First-principles data

We ran rVV10 on selenium at the iodine position (Se_I) in ZnSr2O2I2 (space group No. 12) (sublattice concentration 1/12) and found that its net spin magnetisation per cell is 1.001 μ_B and its maximum site-projected spin moment is 0.370 μ_B. When strontium at the tantalum position (Sr_Ta) in M-type yttrium tantalate (sublattice concentration 1/4) is calculated with MS-B86bl, the net spin magnetisation per cell is 3.001 μ_B and the maximum site-projected spin moment is 0.508 μ_B.